First-principles data

## Hf2 In3 Mg1 (Cmmm, No. 65)
PBEsol results
formation energy: -0.22 eV atom⁻¹